Calculated properties

At the HSE06 level, an Asᵢ center in zinc-blende CdS (F4̄3m, cubic) shows a nearest-neighbour distance dNN of As (neighbour: S), charge +1 of 2.31 Å and a nearest-neighbour distance dNN of As (neighbour: S), charge 0 of 2.20 Å.
According to DD-RSH-CAM, an As_Mo center in 2H-MoS₂ (P6₃/mmc, hexagonal) has a nearest-neighbour distance dNN of As (neighbour: S), charge 0 of 2.39 Å, an arsenic displacement from the lattice site in the 0 charge state of 0.06 Å, a nearest-neighbour distance dNN of As (neighbour: S), charge -1 of 2.37 Å and an arsenic displacement from the lattice site in the -1 charge state of 0.25 Å.